Within hybrid DFT (HSE06), hexagonal Zr3Si5 (P-62m) is found to have a lowest optical phonon frequency at Γ (imaginary shown as negative) of 111.2 cm^-1. Within DFT (r2SCAN), monoclinic ScTeSe (Cm) is found to have a lowest optical phonon frequency at Γ (imaginary shown as negative) of 44.25 cm^-1.